Simulation summary

compound  space group  case  functional  work function Φ [eV]
(001)-oriented Al4 Ir5 Mn1 surface  P4/mmm  top layer Ir, then Al  r²SCAN  4.7
(112)-oriented β-strontium disilicide surface  I41/amd  top layer Si, then Sr  r²SCAN  3.6
(111)-oriented Cr4 In1 Mg1 Se8 surface  F-43m  top layer In, then 3 Se  r²SCAN  5.3
(201)-oriented B2 V3 surface  P4/mbm  top layer B, then V  r²SCAN  4.5